Simulation summary

Q: What does RPBE//rev-vdW-DF2 give for SiI2N(C(CH3)(NCH3))(CH3) adsorbed on Co/Si-terminated CoSi2(110) (remark: the same calculation in rev-vdW-DF2 missed its lab check; some starts fell apart, so it may be short-lived)?
A: The formation energy relative to CH4(g), NH3(g), SiH4(g), HI(g) and H2(g) is 3.29 eV.

Task: estimate the PBEsol on rescaled r²SCAN geometries result for the complex formed by two interstitial hydrogen atoms in aluminum (Al) [#225] (supercell of 108 lattice sites, H–H distance 1.93 Å, 3 shared host neighbours, the two H having 4 and 6 Al neighbours respectively) (remark: not checked against measurements; takes r2SCAN's k-mesh correction, which is too large for this functional).
Answer: binding energy of the complex (positive if association is favoured) -0.049 eV

Task: estimate the PBE0-D3(BJ)//ωB97X-D3(BJ) result for the gas-phase dissociative ionization e⁻ + Ni(PH3) → Ni⁺ + PH3 + 2 e⁻ (remark: not checked against measurements).
Answer: thermochemical onset at 0 K 8.54 eV

Task: estimate the PBEsol (partly with r²SCAN force constants) + T-matrix and Boltzmann transport result for interstitial H (H(i)) in rutile stannic oxide (defect charge +1, conc. 1E20 cm-3, w/o free-carrier scattering, directional avg.) (remark: the same calculation in r2SCAN missed its lab check on dopants that give free carriers; the defect's scattering is probably a little low).
Answer: κ_ph at room temperature for a 20 nm phonon-boundary scattering length 10.1 W/mK, κ_ph at room temperature for a 100 nm phonon-boundary scattering length 18.2 W/mK and κ_ph at room temperature for a 1000 nm phonon-boundary scattering length 27.6 W/mK

Task: estimate the ωB97X-D3(BJ) result for the gas-phase reaction Mo(CO)5 + B(OH)(OSiH3)2 → MoH(OB(OSiH3)2)(CO)5 (second reactant: a molecular model of boron's hydroxyl; surface modeled: silica).
Answer: ΔS‡ (298 K, 1 bar, singlet path, vs. separated reactants) -173.0 J/(mol K) and ZPVE term in the enthalpy barrier for the singlet channel with respect to infinitely separated reactants -13.0 kJ mol⁻¹

Q: What does r²SCAN+rVV10 give for the band of the Ge-H stretch of GeH bonded to Ge and two Si (one mode per cell) at the reacting site before the step GeH3* → GeH* + H2(g) (at two bonded surface atoms (Ge-GeH3 and Ge-H)) on otherwise hydrogen-terminated Si(110) surface (1.3 nm² supercell) (remark: not checked against measurements; this method's intensities are noisy on Si and Ge, and weak ones by twofold or more)?
A: The I_IR per cell (E ⊥ surface) is 10 km/mol.

Q: What does r²SCAN give for interstitial I (I(i)) in iridium (Ir) [#225] (HI/H2 atmosphere at 1 bar per gas, in the absence of compound formation) (remark: not checked against measurements; the small cell strains the interstitial, raising its energy)?
A: The log₁₀ solubility of I (I/host atomic ratio) at 100 °C is -179.7, the log₁₀ solubility of I (I/host atomic ratio) at 400 °C is -102.4 and the log₁₀ solubility of I (I/host atomic ratio) at 800 °C is -66.4.

Q: What does rev-vdW-DF2 give for *Ti(NH3)F3 → *Ti(NH3)F2 + *F on the N/Ti-terminated TiN(100) facet?
A: The stretched Ti-F bond length in the TS geometry (bond breaking) is 3.06 angstrom, the abs(ν_imag) at the TS, rigid slab is 48 cm^-1, the net Bader charge of the adsorbate at the transition state is -0.36 e and the ZPVE correction to the forward barrier height is 0.00 eV.

Q: What does HSE06 on r²SCAN+rVV10 geometries give for an Sc_Al–V_N pair at the 180° domain wall lying in the (21-30) plane of wurtzite AlN (IDB*-type boundary kinked every 2½ cells, advancing by displacement of its kinks, defect in the +1 charge state occupying (0.333, 0.667, 0) and (0.333, 0.667, 0.5) of the non-polar parent structure's cell, 82 Å² of wall per defect) (remark: not checked against measurements; uncorrected for its images' field, which can attract the wall)?
A: The binding energy between defect and domain wall, E_b > 0 for attraction is 0.243 eV and the absolute value of the defect energy difference between the two domains is 0.199 eV.

Q: What does a collision-limit estimate on r²SCAN-D4//PBE0-D3(BJ) give for the gas-phase reaction TaF5(CO) → TaF5 + CO (remark: not checked against measurements; at the collision or kT/h limit)?
A: The upper-bound log10 k(p→∞) at 200 °C, with k in s⁻¹ is 13.0.

Q: What does PBEsol give for La2B3Br [P-6m2] (r2SCAN structure)?
A: The Sharvin conductance per unit area through the (0001) plane is 0.186 ×10¹⁵ S/m², the Sharvin conductance per unit area through the (10-10) plane is 0.197 ×10¹⁵ S/m², the Sharvin conductance per unit area through the (11-20) plane is 0.195 ×10¹⁵ S/m² and the Sharvin conductance per unit area through the (10-11) plane is 0.204 ×10¹⁵ S/m².

Q: What does r²SCAN+rVV10 give for one Pd atom on free-standing pristine monolayer 1H-MoS2, at 2% biaxial tension (where it lands) (remark: this method missed its lab check)?
A: The absolute out-of-plane displacement from the sheet mid-plane is 2.76 angstrom.

Task: estimate the HSE06 (relaxed in HSE06) result for chlorine interstitial (Cl_i) in a-In-Ga-Zn-O with In:Ga:Zn = 1:3:6 (at a site hosting a chloride anion at q = -1, Cl coordinated to two Zn (2.36 Å, 2.51 Å), E_F = E_C, ½Cl2 reference) (remark: a learned potential made the glass; not checked against measurements; one site in one model).
Answer: defect formation energy E^f[X^q] for q = -1 -1.49 eV

Task: estimate the HSE06 on r²SCAN geometries result for β-Ga2O3 (C2/m) with Mo on 8.33% of the Ga sites (3.2×10²¹ cm⁻³) (periodic array of neutral dopants, site beside 6 O, at the undoped r2SCAN lattice, no spin-orbit coupling) (remark: not checked against measurements).
Answer: mean energy of the majority-spin Mo d level in the conduction band (above the valence band edge) 7.80 eV, bottom of the majority-spin Mo d level in the conduction band (above the valence band edge) 7.51 eV, top of the majority-spin Mo d level in the conduction band (above the valence band edge) 8.06 eV, filling of the majority-spin Mo d level in the conduction band 0.0 % and share on Mo of the majority-spin Mo d level in the conduction band 42 %

Q: What does optB88-vdW//rev-vdW-DF2 give for BF2 adsorbed on the Pt(111) surface (remark: the same calculation in rev-vdW-DF2 missed its lab check)?
A: The formation energy referenced to gas-phase HF, BH3 and H2 is -3.92 eV.

Task: estimate the RPBE//r²SCAN+rVV10 result for the etch reaction 1/2 Ga2O3(s) + 3 HCl(g) + 2 PMe3(g) → GaCl3(PMe3)2(g) + 1.5 H2O(g) of crystalline Ga2O3 [C2/m] (remark: only r2SCAN+rVV10 has a lab check's verdict).
Answer: ΔE_overall per atom removed -2.33 eV

Q: What does ωB97M-V//r²SCAN+rVV10 give for the reaction Ru(EtCp)* + H2 → RuH* + EtCpH on amorphous SiO2 with 4.1 OH per nm², carrying the product of O-H* + Ru(EtCp)(dmpd) → O-Ru(EtCp)* + Hdmpd (1.45 nm² surface unit cell) (remark: not checked against measurements; a structure isn't fully relaxed; one patch of a glass that a learned potential made; the precursor's own reaction is doubtful; the reference surface isn't in its lowest form; the reference surface relaxed to a lower form; the slab has a lower form)?
A: The ΔE_rxn (separated reactants → separated products) is 3.51 eV and the product desorption energy is 3.35 eV.

Q: What does RPBE + dilute-defect thermodynamics give for Ru2Al3 [#139] (Ru-rich by 0.2 at.%) (remark: the same calculation in r2SCAN missed its lab check on diffusion in compounds; uses lower magnetic states in which it wasn't relaxed)?
A: The effective activation energy for diffusion along c via the Al antisite-vacancy pair at 300 °C (formation + migration) is 9.05 eV.

Task: estimate the one-shot HSE06 on r²SCAN+rVV10 orbitals and geometries result for an M-phase (P21/c) HfO2 (011) film with 8 layers of metal ions and vacuum on both sides (pristine surfaces, ε_biaxial = +1.5%) (remark: not checked against measurements; the k-mesh can miss a band edge).
Answer: ionization energy averaged over both surfaces 7.03 eV, mean electron affinity of the two faces 1.62 eV and calculated energy gap (counting any surface states) 5.41 eV

Q: What does ωB97X-D3(BJ) give for Sn(CH3)4 + AlH3 → SnH(CH3)3 + AlH2(CH3) (gas-phase ligand exchange)?
A: The r_Sn–H (new bond in product 1) is 1.72 angstrom, the MBO of the newly formed Sn–H bond in product 1 is 0.93, the q_Hirshfeld(Sn) in product 1 is 0.47 e, the interatomic distance R(Al-C) of the newly created bond in the second product is 1.95 angstrom, the Mayer bond order of the new Al-C bond in the second product is 1.07 and the Hirshfeld charge at the Al center of the second product is 0.52 e.

Q: What does harmonic transition-state theory on rev-vdW-DF2 give for CHOH(ads) → CH(ads) + OH(ads) on PtSi(011) with Si termination, axes b < a < c (remark: this method missed its lab check on barriers; the surface itself rearranges)?
A: The lg(k_rev/s⁻¹) at 300 °C, site-normalised, unit coverages is -2.9.

Q: What does r²SCAN+rVV10 give for an M-phase (P21/c) Hf0.5Zr0.5O2 (010) film with 6 layers of metal ions and vacuum on both sides (planes occupied alternately by Hf and Zr, each termination modified by 1 × (2 N instead of 3 O) in a 27 Å² cell) (remark: not checked against measurements; the k-mesh can miss a band edge)?
A: The electron affinity from the bulk band edge for the surface with the higher vacuum level is 3.93 eV and the depth of the bulk conduction band minimum below vacuum on the lower-vacuum-level side is 1.85 eV.

Task: estimate the r²SCAN+rVV10 result for Ag_1 on clean GaAs(110) (prior to any reaction with the substrate) (remark: this method missed its lab check).
Answer: −E_ads, relative to the free atom (positive for stable adsorption) 1.87 eV

Task: estimate the ωB97M-V/SMD//B3LYP-D4 result for the third transition state in the aqueous cleavage of the Si-N bond of Si(OH)3-NHSiH3 (a cluster model of silicon nitride) by acid hydrolysis with H3O⁺ (3 further explicit waters, etchant at 1 mol/L, associative path; at this point: Si-N breaks).
Answer: Si–N(leaving group) Wiberg bond index 0.23, net atomic charge of the silicon centre from intrinsic atomic orbitals 1.89 e and charge of the departing N atom in the intrinsic atomic orbital basis -0.98 e